{"formula": "Bi2LuO4F", "sg": "C2/m", "xc": "r²SCAN+D3(BJ)-ATM", "orientationally averaged effective hole mass (harmonic average) [m_0]": 1.044}
{"formula": "MgSb2C2", "sg": "P-3m1, #164", "xc": "PET-OMat-S (machine-learned potential)", "bulk modulus B [GPa]": 31}
{"formula": "CdSnS2", "sg": "C2/m, #12", "case": "+2.4% biaxial strain in the (001) plane", "xc": "DFT (PBEsol)", "min. optical phonon freq. at Γ (imag. as negative) [cm^-1]": 51.31}
{"formula": "Sr6PtAg", "sg": "Amm2, #38", "xc": "DFT (LDA)", "density of states N(E) averaged over approximately EF ± 0.2 eV [states/eV per atom]": 0.712}